DFT results

Q: What does RPBE give for Ru7Sr4Sb8(001) surface in C2/m (slab: large)?
A: The adsorption energy of H by RPBE is -0.06 eV, the adsorption energy of CH3 by RPBE is 0.76 eV and the adsorption energy of H less that of CH3 by RPBE is -0.81 eV.

Q: What does r2SCAN+rVV10 give for C4HB3N3 in R-3m?
A: The bulk modulus is 144 GPa.

Q: What does DFT (r2SCAN) give for Ru4Nb3Mg in I4/mmm?
A: The shear modulus is 100 GPa and the Young's modulus is 261 GPa.

Q: What does DFT (r2SCAN) give for Sc6C3N10 in C2/m?
A: The volume is 13 Å³ per atom.

Q: What does DFT (r2SCAN) give for V2TiC(021) surface in Cmcm?
A: The adsorption energy of H by r2SCAN is -1.39 eV.

Task: estimate the DFT (r2SCAN) result for Cs2Mg4SiF14 in C2/m.
Answer: net moment 0.0 μB per atom

Q: What does DFT (r2SCAN) give for FeTeS in Pmn21?
A: The density is 6.91 g/cm³ and the cohesive energy is 3.49 eV/atom.

Q: What does DFT (r2SCAN) give for Ca2Pt3Ga in R-3m?
A: The shear modulus is 53 GPa and the Young's modulus is 139 GPa.

Q: What does DFT (r2SCAN) give for V4CrAl4Ga2SiO24 in P1?
A: The bulk modulus is 107 GPa.

Q: What does hybrid DFT (HSE06) give for yttrium oxyborate (Y3BO6) in Pnma?
A: The net moment is 0.0 μB per atom.

Q: What does hybrid DFT (HSE06) give for InAuO2 in Cmcm?
A: The computed least direct gap is 1.05 eV and the computed band gap with spin-orbit coupling is 0.84 eV.

Task: estimate the r2SCAN, from the Fermi surface result for AlNiSc in Pnma.
Answer: mean plasma frequency 3.51 eV

Task: estimate the r2SCAN+rVV10 result for Cs3Hf12N16 in R-3m.
Answer: volume 15 Å³ per atom

Task: estimate the r2SCAN+U result for Ge2MoO6 in C2/c.
Answer: volume 13 Å³ per atom

Q: What does r2SCAN+U give for V4NbMg4P15O48(10-1) surface in P1 (remark: may be polar)?
A: The surface energy is 1.2 J/m².

Task: estimate the optB86b-vdW result for boron sulfide (B2S3) in R-3.
Answer: barrier to sliding 1.64 meV/Å²